When the aqueous reaction Si(NH2)3-OSiH3 + H2O (Si-O bond cleavage, silicon oxynitride cluster model) (associative pathway in pure water, 3 extra explicit H2O) is calculated with ωB97M-V/C-PCM//B3LYP-D4 (remark: this method missed its lab check; in ωB97M-V/SMD it lies below a neighboring minimum, so is no barrier from that side), the Gibbs energy of the second transition state relative to the separated reactants (2 H transfers, 25 °C) is 74.2 kJ/mol.
We ran ωB97M-V/SMD//B3LYP-D4 on the aqueous cleavage of the Si-O bond of SiF3-OPO(OH)2 (a cluster model of phosphosilicate glass) by acid hydrolysis with H3O⁺ (3 further explicit waters, etchant at 1 mol/L, associative path) (remark: this method missed its lab check; in ωB97M-V/SMD it lies below a neighboring minimum, so is no barrier from that side; probably too high, as the hydronium must stay beside the bond) and found that its Gibbs energy of the second transition state relative to the separated reactants (2 H transfers, 25 °C) is 12.0 kJ/mol.
We ran ωB97M-V/SMD//B3LYP-D4 on the aqueous cleavage of the Sb-O bond of Sb(OH)2-OSb(OH)2 (a cluster model of the native oxide of a III-V compound of Sb) by HF with H3O⁺ (associative route in 1 M pre-associated etchant with 3 extra explicit solvent waters) (remark: this method missed its lab check; in ωB97M-V/SMD it lies below a neighboring minimum, so is no barrier from that side) and found that its Gibbs energy of the second transition state relative to the separated reactants (H transfer, 25 °C) is -15.0 kJ/mol.
We ran LC-ωPBE-D3(BJ)/SMD//B3LYP-D4 on the aqueous cleavage of the Si-N bond of Si(OPO(OH)2)(OH)2-NHSiH3 (a cluster model of nitride in phosphoric acid) by water (associative pathway in pure water, 3 extra explicit H2O) (remark: this method missed its lab check; in ωB97M-V/SMD it lies below a neighboring minimum, so is no barrier from that side) and found that its Gibbs energy of the second transition state relative to the separated reactants (H transfer, 25 °C) is -5.8 kJ/mol.
We ran LC-ωPBE-D3(BJ)/SMD//B3LYP-D4 on Si–N bond cleavage in SiH(NH2)2–NHSiH3 (cluster model of H-rich nitride or polysilazane) by HF in aqueous solution (3 additional explicit water molecules, 1 M etchant, associative mechanism) (remark: this method missed its lab check; in ωB97M-V/SMD it lies below a neighboring minimum, so is no barrier from that side) and found that its Gibbs energy of the second transition state relative to the separated reactants (H transfer, 25 °C) is -13.0 kJ/mol and its Gibbs energy of the fourth transition state relative to the separated reactants (H transfer, 25 °C) is -37.5 kJ/mol.
When the aqueous cleavage of the P-O bond of PO(OH)2-OPO(OH)2 (a cluster model of phosphosilicate glass) by HF with H3O⁺ (associative route in 1 M pre-associated etchant with 3 extra explicit solvent waters) is calculated with LC-ωPBE-D3(BJ)/SMD//B3LYP-D4 (remark: this method missed its lab check; in ωB97M-V/SMD it lies below a neighboring minimum, so is no barrier from that side), the Gibbs energy of the second transition state relative to the separated reactants (H transfer, 25 °C) is 38.6 kJ/mol.
When the aqueous cleavage of the Si-Ge bond of SiH(SiH3)2-GeH3 (a cluster model of SiGe) by F⁻ (3 further explicit waters, etchant at 1 mol/L, associative path) is calculated with ωB97M-V/C-PCM//B3LYP-D4 (remark: this method missed its lab check; no saddle was found, so a constrained structure stands in for it), the Gibbs energy of the second transition state relative to the separated reactants (Si-Ge breaks, 25 °C) is 87.0 kJ/mol.
When Ge–Si bond cleavage by aqueous OH⁻ in Ge(OSiH3)(SiH3)2-SiH3 (a cluster model of SiGe beneath its native oxide) (3 additional explicit water molecules, 1 M etchant, associative mechanism) is calculated with ωB97M-V/C-PCM//B3LYP-D4 (remark: this method missed its lab check; no saddle was found, so a constrained structure stands in for it), the Gibbs energy of the second transition state relative to the separated reactants (Ge-Si breaks, 25 °C) is 97.0 kJ/mol.
We ran LC-ωPBE-D3(BJ)/SMD//B3LYP-D4 on hydrolytic Si–N scission mediated by aqueous H3PO4 in a Si(OH)3-NHSiH3 cluster representing silicon nitride (3 additional explicit water molecules, 1 M etchant, associative mechanism) (remark: this method missed its lab check; in ωB97M-V/SMD it lies below a neighboring minimum, so is no barrier from that side) and found that its Gibbs energy of the second transition state relative to the separated reactants (H transfer, 25 °C) is 18.8 kJ/mol.